Computed values

Q: What does LAK on r2SCAN geometries give for an H atom (of a hydroxyl; nearest O at 0.962 and 3.14 Å; its O has Ga at 1.98 Å (which has 4 O), In at 2.32 Å (5 O)) at interstitial H (charge -1; as a hydroxyl; nearest metals Ga at 2.6 Å, In at 2.9 Å, In at 3.0 Å, Ga at 3.8 Å and Zn at 3.8 Å) in low-density a-InGaZnO4 (ρ = 4.75 g/cm³) (remark: such values missed their lab check, which had only other elements; a learned potential made the glass; metals trap two of the electrons, and in HSE06 such forms are almost never as stable as charge +1)?
A: The ²H NMR quadrupolar coupling parameter C_Q is 0.320 MHz and the η_Q is 0.02.

Task: estimate the DFT (r2SCAN) result for an O atom (bonded to 2 In and 1 Ga; to 3 In and 1 Ga without the defect; 2.81 Å from the defect) at interstitial H (charge -1; as a hydroxyl; nearest metals In at 2.6 Å, In at 2.6 Å, Ga at 2.6 Å, In at 3.0 Å and In at 3.1 Å) in non-crystalline In–Ga–Zn oxide with [In]:[Ga]:[Zn] = 2:1:1 (remark: such values missed their lab check; a learned potential made the glass; it may ionize in a larger cell; metals trap two of the electrons, and in HSE06 such forms are almost never as stable as charge +1; includes a lasting rearrangement of the glass).
Answer: ¹⁷O quadrupolar coupling constant C_Q -3.66 MHz and η_Q 0.64

Task: estimate the detailed balance with unit sticking on RPBE//rev-vdW-DF2 result for SiO adsorbed on tetragonal MoSi2(110) with mixed Mo/Si termination (remark: the same calculation in rev-vdW-DF2 missed its lab check on binding energies).
Answer: log10 of the rate constant for desorption in s⁻¹ at 200 °C -0.8, log10 of the rate constant for desorption in s⁻¹ at 300 °C 2.2 and log10 of the rate constant for desorption in s⁻¹ at 400 °C 4.3

Q: What does ωB97M-V//ωB97X-D3(BJ) give for the gas-phase abstraction TiCpCl3 + CH3 → TiCpCl2 + CH3Cl (remark: this method missed its lab check on transition metals' reaction enthalpies)?
A: The enthalpy change from reactants to products at 298 K is -29.5 kJ/mol, the Gibbs free energy change for the reaction at 100 °C and 1 bar is -32.7 kJ/mol, the Gibbs free energy change for the reaction at 200 °C and 1 bar is -32.9 kJ/mol, the Gibbs free energy change for the reaction at 300 °C and 1 bar is -32.7 kJ/mol and the Gibbs free energy change for the reaction at 400 °C and 1 bar is -32.3 kJ/mol.

Task: estimate the r2SCAN + Boltzmann transport with a constant mean free path result for NaAuIn2 (Cmcm) (r2SCAN structure, axes a < c < b) (remark: this method missed its lab check; the mean Hall coefficient's sign depends on the scattering that is assumed; the bands' parts of the mean Hall coefficient nearly cancel, so unequal scattering could change even its sign).
Answer: weak-field ordinary Hall coefficient at 295 K with the magnetic field along the a axis -1.73 ×10⁻¹⁰ m³/C, initial slope dρ_H/dB of the ordinary Hall resistivity for B ∥ b at 295 K (negative if electron-like) 1.39 ×10⁻¹⁰ m³/C, 295 K low-field ordinary Hall coefficient (B along c, electrons negative, holes positive) 1.61 ×10⁻¹⁰ m³/C and direction-averaged ordinary low-field Hall coefficient R_H at 295 K (negative for electrons) 0.423 ×10⁻¹⁰ m³/C

Q: What does dielectric-dependent range-separated hybrid r2SCAN give for C adatom defect on a suspended 1T-SnS2 monolayer (remark: the same atoms are lower as another defect; such values missed their lab check)?
A: The (2+/+) double donor level above the valence band is 1.09 eV, the (2+/+) double donor level below the conduction band is 2.49 eV, the (+2/+1) charge transition level relative to the vacuum level is -6.94 eV, the (+/0) donor level above the valence band is 2.02 eV, the donor ionization energy (+/0) is 1.56 eV and the (+1/0) charge transition level relative to the vacuum level is -6.00 eV.

Q: What does r2SCAN+rVV10 give for a superlattice of alternating (110) layers of perovskite SrTiO3 and SrHfO3 (1:1 cation-layer sequence, relaxed to zero stress, P21, a_pc ≤ b_pc) (remark: not checked against measurements; the cell is polar, so this may be a frozen ferroelectric's response; omits the quantum motion that keeps real SrTiO3 non-polar)?
A: The ionic polarisation using formal charges is 14.5 μC/cm².

Task: estimate the scalar-relativistic ωB97M-V result for an isolated pair of neutral P and Fe atoms (lowest electronic state found, relative to the separate atoms) (remark: not checked against measurements).
Answer: pair potential V(r) at r = 0.2 Å 7479.1 eV, pair potential V(r) at r = 0.25 Å 4764.8 eV, pair potential V(r) at r = 0.3 Å 3115.0 eV, pair potential V(r) at r = 0.35 Å 2111.7 eV, pair potential V(r) at r = 0.4 Å 1480.3 eV and pair potential V(r) at r = 0.45 Å 1064.2 eV

Task: estimate the r2SCAN on r2SCAN+rVV10 geometries result for a C atom (in C4H10NSi; bonded to 2 H and C, and to 2 Ru of the surface) of reacted SiH3(NEt2) (split into C4H10NSi (on Ru) and 3 × H (on Ru)) on clean Ru(0001) surface (θ = 0.99 nm⁻²) (remark: other products may be lower).
Answer: Q_Bader of C (ground state) -0.28 e, atoms-in-molecules (AIM) charge on C with the core vacancy present and its charge counted -1.04 e and change in adsorbate Bader electron population from the ground state to the core-hole state (overestimates electron transfer) 0.78

Q: What does hybrid DFT (HSE06) give for interstitial Li in zinc-blende GaAs (F-43m) (in its lowest form at each charge)?
A: The ΔE_form at ε_vol = -1.5% (hydrostatic), q = +1, E_F at VBM is 62 meV, the ΔE_form at ε_vol = +1.5% (hydrostatic), q = +1, E_F at VBM is -59 meV, the strain-induced shift in formation energy under -2% in-plane biaxial strain on (001), q = +1, E_F = E_VBM is 181 meV, the strain-induced shift in formation energy under +2% in-plane biaxial strain on (001), q = +1, E_F = E_VBM is 51 meV, the formation energy change ΔE_form at the VBM for defect charge +1 (uniaxial stress ∥ [110], -1% strain) is 83 meV and the formation energy change ΔE_form at the VBM for defect charge +1 (uniaxial stress ∥ [110], +1% strain) is 12 meV.

Task: estimate the DFT (r2SCAN) result for a Ga atom (bonded to 4 O at 1.83 to 1.87 Å) in amorphous In-Ga-Zn oxide (In:Ga:Zn = 1:2:1) (defect-free, quenched sample 2) (remark: such values missed their lab check; a learned potential made the glass).
Answer: gallium-71 quadrupolar coupling C_Q -14.9 MHz and η_Q 0.74

Q: What does transition-state theory on r2SCAN+rVV10 give for the reaction F* + aniline → NHPh* + HF on F-terminated amorphous HfO2 (6.7 F nm⁻²) (lateral cell area 1.19 nm², under 10 Pa of gas) (remark: this method missed its lab check on sticking probabilities; includes a rearrangement of the surface; one patch of a glass that a learned potential made; the slab has a lower form)?
A: The log10 of the net turnover frequency in s⁻¹ at 150 °C, neglecting competing reactions is -13.5, the log10 of the net turnover frequency in s⁻¹ at 250 °C, neglecting competing reactions is -8.3, the log10 of the net turnover frequency in s⁻¹ at 350 °C, neglecting competing reactions is -6.3 and the log10 of the net turnover frequency in s⁻¹ at 450 °C, neglecting competing reactions is -5.3.

Q: What does r2SCAN+rVV10 give for Pb adatom on free-standing graphene with a hexavacancy (one six-membered ring missing) whose 6 rim atoms are replaced by O (at its adsorption site) (remark: this method missed its lab check)?
A: The perpendicular distance from the mid-plane of the sheet is 0.00 Å.

Task: estimate the DFT (r2SCAN) result for nitrogen substituting for oxygen in amorphous indium gallium zinc oxide (In:Ga:Zn = 3:2:1) (q = 0, d(N–Ga) = 1.89, 1.92 Å, d(N–In) = 2.34 Å) (remark: a learned potential made the glass).
Answer: Bader charge of that N -1.21 e

Task: estimate the r2SCAN with HSE06 band edges result for a Na_i center in diamond-cubic germanium (Fd-3m) (optimal growth conditions for doping, Na at -0.42 eV on a chemical-potential scale where the pure element is 0) (remark: an unsure finite-size correction; a lower state may be missing; not checked against measurements).
Answer: formation energy at the VBM for charge state +1 1.09 eV and E_form (E_F at midgap) 1.47 eV

Task: estimate the optB88-vdW//rev-vdW-DF2 result for the reaction NiH(tmeda)Cl* → Ni(tmeda)Cl* + H* on Al/Ni-terminated NiAl(110) (tmeda: tetramethylethylenediamine) (remark: this method puts whole depositions too far uphill).
Answer: reaction energy at infinite separation of the adsorbed species 0.17 eV

Task: estimate the ωB97M-V//ωB97X-D3(BJ) result for the ionizing collision of an electron with a free PdO2 molecule producing PdO + O⁺ + 2e (remark: not checked against measurements; a ground state's spin is unsure; spin-contaminated).
Answer: thermochemical threshold at 0 K 16.07 eV

Q: What does scalar-relativistic r2SCAN give for the Ar + Co system (two neutral atoms in free space) (lowest state found, E(AB) − E(A) − E(B)) (remark: not checked against measurements)?
A: The pair potential V(r) at r = 0.2 Å is 9216.0 eV, the pair potential V(r) at r = 0.25 Å is 5755.8 eV, the pair potential V(r) at r = 0.3 Å is 3740.4 eV, the pair potential V(r) at r = 0.35 Å is 2504.7 eV, the pair potential V(r) at r = 0.4 Å is 1740.2 eV and the pair potential V(r) at r = 0.45 Å is 1255.2 eV.

Q: What does PBEsol on rescaled r2SCAN geometries (VASP) give for Ti on Si's site at the I3 (T2) stacking fault on (0001) in Si (P63/mmc) (charge 0) (remark: not checked against measurements)?
A: The segregation energy at the site closest to the fault plane (negative = bound) is 0.087 eV and the minimum segregation energy among sites near the fault, negative if attractive is 0.073 eV.

Q: What does rev-vdW-DF2 on r2SCAN+rVV10 geometries give for one H2O molecule in Ta2O5 in non-crystalline form (lowest-energy site in one cell, centered 2.45 Å from the nearest atom of the pristine glass, shortest contact H–O 1.88 Å) (remark: not checked against measurements; a learned potential made the glass; for the intact gas, which may also react with the glass)?
A: The incorporation energy relative to the isolated gas species (negative if bound) is -0.75 eV.

Task: estimate the CCSD(T)//ωB97X-D3(BJ) result for the gas-phase ion-pair formation e⁻ + SiMe2Br2 → SiMe2Br⁺ + Br⁻ + e⁻ (remark: not checked against measurements).
Answer: thermochemical threshold at 0 K 7.58 eV

Task: estimate the B3LYP-D4/C-PCM result for the aqueous cleavage of the Si-F bond of Si(SiH3)3-F (a cluster model of silicon after a halogen's etch) by HO2⁻ (keeping its O-O bond) (plus 3 explicit H2O, etchant conc. 1 M, proceeding associatively) (remark: this method missed its lab check).
Answer: G(top) − G(bottom) at 25 °C for the two points that set the ωB97M-V barrier 39.0 kJ/mol

Q: What does HISS give for an N vacancy near the interface of Al2O3 on Al0.25Ga0.75N(0001) (1.5 Å into the Al0.25Ga0.75N from interface 1, the Ga face, (0001), of Al0.25Ga0.75N against Al2O3, at a site bonded to 1 Al + 3 Ga) (remark: one site in one model; the defect moves or rebonds away from this site; the same calculation in HSE06 missed its lab check)?
A: The thermodynamic charge transition level ε(+1/-1) referenced to the Al0.25Ga0.75N valence band maximum is 4.33 eV.

Q: What does LAK + Boltzmann transport with a constant mean free path give for Ni3La7 (P6_3mc) (r2SCAN-relaxed structure) (remark: not checked against measurements)?
A: The transverse ordinary magnetoresistance Δρ/ρ_0 (three-axis mean, B × mean free path = 100 T·nm) is 5.8 %, the transverse ordinary magnetoresistance Δρ/ρ_0 (three-axis mean, B × mean free path = 1000 T·nm) is 120 %, the ordinary (orbital) longitudinal magnetoresistance averaged over three axes at a field–mean-free-path product of 100 T nm is 2.9 % and the ordinary (orbital) longitudinal magnetoresistance averaged over three axes at a field–mean-free-path product of 1000 T nm is 37 %.